DFT results

PET-OMat-S (machine-learned potential) gives the neutral titanium vacancy in TiNi$_{6}$Al [P4/mmm, #123] (32-atom supercell, referenced to the pure elements) a formation energy of 4.24 eV.
rSCAN gives an atomically thin sheet of Ge$_{4}$H (Br substitution at the outermost H sites) an ionization potential of 5.74 eV.
DFT-PBE predicts that MnFeNi [P3m1, #156] has a calculated band gap of 0.00 eV.
rev-vdW-DF2 gives the neutral nitrogen vacancy in silver(I) nitrite (AgNO$_{2}$) [Imm2, #44] (32-site supercell) a net spin moment of the cell of 1 μB and a largest spin moment on one atom of 0.396 μB.
DFT-PBE gives Na$_{4}$SiGeS$_{5}$O [Cm, #8] a density of 2.196 g/cm³, a mean distance to the nearest neighbour of 2.247 Å, a lattice constant a of 7.393 Å, a lattice constant b of 13.29 Å, a lattice constant c of 5.693 Å and a β of the conventional cell of 93.68 °.
rev-vdW-DF2 gives an atomically thin sheet of ordered Hf$_{0.5}$Ti$_{0.5}$S$_{3}$ (remark: doubtful) an electron affinity of 5.16 eV.
DFT-PBE predicts that ordered Mg$_{0.5}$Zn$_{0.5}$O (11$\bar{2}$0) [P3m1, #156] (t$_{film}$ = 9.9 Å) has a surface energy of 1.11 J/m².
DFT-r2SCAN gives Cs2MnH6 [Fm-3m] a net magnetic moment of 0.33 μB per atom.
r2SCAN+rVV10 gives a sulfur substitutional on arsenic in AgPAsI [Pmm2, #25] (substituted fraction x = 1/8) a density of states within about 0.4 eV of the Fermi level of 0.286 states/eV per atom.
PBEsol+D3 gives an iodine substitutional on chlorine in K$_{3}$BaSe$_{2}$Cl [P4/mmm, #123] (substituted fraction x = 1/4) (remark: doubtful: it includes the strain energy of another functional's geometry) a substitution energy of 0.97 eV.
DFT-PBE gives a nitrogen substitutional on carbon (next to 6 Nb) in ZrNb$_{3}$C$_{4}$ [R$\bar{3}$m, #166] (substituted fraction x = 1/16) a density of states within about 0.4 eV of the Fermi level of 0.308 states/eV per atom.
MS2 gives Al$_{2}$Cu (110) [Pmmm, #47] (t$_{film}$ = 6.5 Å) a work function of 4.32 eV.